Relaxed structures from a DFT study of P on In's site next to Sn on In's site in InP (F-43m)

They can include metastable forms, forms that only their symmetry keeps from distorting, and reference structures, such as a clean host or a free molecule. Many lattices were held, and may come from another functional. Learned potentials proposed many of the starting structures, and made any amorphous part.

A supercell with the defect (30 In, 33 P and 1 Sn atoms, charge +1), relaxed in r2SCAN:
64
Lattice="0 0 11.8134 0 11.8135 0 -11.8135 0 0" pbc="T T T"
In -8.852 2.931 0.014
In -2.942 2.951 0.011
In -5.874 5.873 0.024
In -2.946 8.876 0.018
P -8.102 8.115 0.756
P -10.366 1.448 1.433
P -10.159 7.458 1.414
P -7.445 10.173 1.414
P -1.462 10.367 1.447
P -4.461 1.444 1.458
P -7.375 4.404 1.483
P -1.431 4.474 1.451
P -4.4 7.374 1.48
In -2.952 0.006 2.936
In -11.804 2.953 2.933
In -11.778 8.923 2.902
In -8.914 11.786 2.908
In -5.906 2.933 2.955
In -8.835 5.874 2.984
In -2.934 5.9 2.952
In -5.871 8.836 2.99
P -7.4 1.442 4.4
P -1.485 1.487 4.416
P -10.339 4.423 4.446
P -4.435 4.435 4.428
P -1.437 7.404 4.387
P -10.334 10.336 4.446
P -4.412 10.349 4.443
P -7.381 7.375 4.461
In -11.805 0.035 5.891
In -5.921 0 5.907
In -8.847 2.952 5.917
In -2.966 2.958 5.897
In -5.908 5.903 5.931
In -0.024 5.912 5.894
In -2.959 8.831 5.896
In -8.842 8.877 5.916
P -10.34 1.487 7.386
P -4.446 1.486 7.376
P -1.489 4.441 7.373
P -7.408 4.475 7.432
P -10.376 7.427 7.407
P -4.469 7.407 7.422
P -1.48 10.341 7.379
P -7.414 10.368 7.4
In -0.019 2.962 8.843
In -2.964 5.914 8.838
In -2.968 0.033 8.867
In -5.929 2.951 8.871
In -8.911 5.957 8.926
In -5.955 8.924 8.894
Sn -11.778 8.964 8.894
In -8.971 11.76 8.898
P -7.429 1.451 10.312
P -1.474 1.483 10.333
P -10.334 4.405 10.342
P -4.413 4.423 10.333
P -1.452 7.429 10.298
P -4.413 10.337 10.341
P -10.225 10.161 10.447
P -7.444 7.459 10.513
In -11.776 11.755 11.703
In -11.75 5.957 11.764
In -5.953 11.788 11.76

A supercell with the defect (30 In, 33 P and 1 Sn atoms, charge +1), relaxed in HSE06:
64
Lattice="0 0 11.8134 0 11.8135 0 -11.8135 0 0" pbc="T T T"
In -8.851 2.931 0.016
In -2.941 2.953 0.009
In -5.876 5.873 0.026
In -2.944 8.875 0.02
P -8.1 8.113 0.758
P -10.366 1.446 1.433
P -10.156 7.458 1.415
P -7.442 10.17 1.416
P -1.461 10.365 1.448
P -4.46 1.445 1.457
P -7.376 4.405 1.484
P -1.429 4.475 1.451
P -4.4 7.374 1.479
In -2.953 0.005 2.936
In -11.802 2.953 2.933
In -11.775 8.924 2.906
In -8.915 11.784 2.909
In -5.905 2.932 2.955
In -8.832 5.876 2.983
In -2.933 5.9 2.952
In -5.871 8.833 2.988
P -7.401 1.442 4.399
P -1.484 1.487 4.416
P -10.338 4.425 4.444
P -4.435 4.435 4.428
P -1.437 7.404 4.387
P -10.333 10.336 4.448
P -4.414 10.347 4.442
P -7.381 7.376 4.461
In -11.805 0.036 5.892
In -5.922 -0.001 5.906
In -8.847 2.953 5.917
In -2.966 2.957 5.897
In -5.908 5.903 5.931
In -0.023 5.911 5.894
In -2.959 8.832 5.895
In -8.841 8.876 5.918
P -10.341 1.489 7.385
P -4.447 1.485 7.376
P -1.49 4.442 7.372
P -7.408 4.475 7.432
P -10.378 7.428 7.409
P -4.469 7.407 7.42
P -1.478 10.339 7.38
P -7.414 10.367 7.402
In -0.019 2.962 8.842
In -2.965 5.915 8.838
In -2.968 0.032 8.867
In -5.928 2.95 8.873
In -8.912 5.956 8.927
In -5.953 8.924 8.895
Sn -11.78 8.964 8.892
In -8.972 11.762 8.897
P -7.43 1.45 10.313
P -1.475 1.485 10.331
P -10.334 4.405 10.342
P -4.414 4.425 10.333
P -1.451 7.431 10.296
P -4.412 10.337 10.341
P -10.235 10.167 10.44
P -7.443 7.458 10.515
In -11.781 11.758 11.703
In -11.748 5.957 11.761
In -5.95 11.787 11.758

A supercell with the defect (30 In, 33 P and 1 Sn atoms, charge +1), relaxed in PBEsol:
64
Lattice="0 0 11.8134 0 11.8135 0 -11.8135 0 0" pbc="T T T"
In -8.851 2.932 0.015
In -2.941 2.951 0.011
In -5.874 5.873 0.023
In -2.945 8.879 0.018
P -8.102 8.114 0.755
P -10.367 1.448 1.431
P -10.167 7.454 1.416
P -7.441 10.18 1.416
P -1.461 10.37 1.445
P -4.461 1.449 1.458
P -7.377 4.41 1.483
P -1.433 4.474 1.452
P -4.402 7.376 1.478
In -2.952 0.009 2.936
In -11.805 2.952 2.932
In -11.781 8.92 2.903
In -8.912 11.79 2.909
In -5.908 2.935 2.955
In -8.838 5.875 2.985
In -2.935 5.9 2.953
In -5.869 8.838 2.988
P -7.402 1.445 4.401
P -1.484 1.488 4.417
P -10.341 4.422 4.447
P -4.436 4.435 4.427
P -1.441 7.405 4.386
P -10.335 10.337 4.444
P -4.413 10.352 4.443
P -7.382 7.378 4.455
In -11.803 0.036 5.892
In -5.922 0.003 5.907
In -8.848 2.951 5.919
In -2.967 2.957 5.896
In -5.91 5.905 5.927
In -0.029 5.911 5.894
In -2.957 8.832 5.896
In -8.843 8.878 5.916
P -10.338 1.484 7.391
P -4.446 1.486 7.377
P -1.491 4.438 7.374
P -7.407 4.475 7.427
P -10.375 7.423 7.402
P -4.47 7.409 7.416
P -1.479 10.345 7.379
P -7.416 10.37 7.4
In -0.019 2.961 8.844
In -2.967 5.916 8.835
In -2.968 0.033 8.868
In -5.929 2.952 8.871
In -8.91 5.955 8.922
In -5.955 8.923 8.891
Sn -11.773 8.965 8.898
In -8.972 11.755 8.905
P -7.431 1.452 10.311
P -1.471 1.482 10.335
P -10.334 4.404 10.341
P -4.413 4.423 10.332
P -1.457 7.427 10.3
P -4.414 10.338 10.339
P -7.439 7.454 10.505
P -10.201 10.142 10.472
In -11.77 11.751 11.701
In -11.754 5.955 11.763
In -5.95 11.792 11.761

A supercell with the defect (30 In, 33 P and 1 Sn atoms, charge +1), relaxed in RPBE:
64
Lattice="0 0 11.8134 0 11.8135 0 -11.8135 0 0" pbc="T T T"
In -8.848 2.935 0.019
In -2.938 2.946 0.016
In -5.874 5.875 0.011
In -2.943 8.877 0.022
P -8.097 8.11 0.76
P -10.369 1.448 1.428
P -1.43 4.478 1.449
P -10.169 7.47 1.401
P -7.454 10.182 1.402
P -1.458 10.375 1.443
P -4.466 1.446 1.458
P -7.377 4.416 1.483
P -4.404 7.377 1.477
In -2.952 0.009 2.935
In -11.804 2.953 2.93
In -11.78 8.924 2.901
In -8.917 11.786 2.904
In -5.911 2.937 2.954
In -8.85 5.879 2.982
In -2.937 5.9 2.951
In -5.871 8.85 2.984
P -7.406 1.443 4.396
P -1.484 1.489 4.416
P -4.437 4.436 4.427
P -1.438 7.406 4.383
P -10.334 10.335 4.448
P -4.41 10.354 4.447
P -10.34 4.417 4.451
P -7.382 7.381 4.45
In -11.803 0.037 5.893
In -5.927 0.006 5.906
In -8.846 2.945 5.926
In -2.967 2.958 5.896
In -5.912 5.908 5.925
In -0.028 5.912 5.892
In -2.955 8.829 5.899
In -8.84 8.876 5.916
P -10.337 1.476 7.401
P -4.447 1.487 7.377
P -1.49 4.44 7.374
P -7.41 4.479 7.431
P -10.378 7.426 7.402
P -4.474 7.41 7.419
P -1.473 10.342 7.384
P -7.419 10.374 7.401
In -0.021 2.961 8.845
In -2.968 5.917 8.834
In -2.968 0.034 8.868
In -5.932 2.953 8.87
In -8.914 5.96 8.924
In -5.958 8.928 8.892
Sn -11.766 8.968 8.904
In -8.98 11.74 8.92
P -7.435 1.452 10.309
P -1.465 1.475 10.338
P -10.333 4.403 10.343
P -4.408 4.418 10.331
P -1.456 7.432 10.294
P -4.411 10.337 10.341
P -7.452 7.468 10.504
P -10.176 10.103 10.495
In -11.754 11.738 11.69
In -11.753 5.961 11.757
In -5.954 11.792 11.756
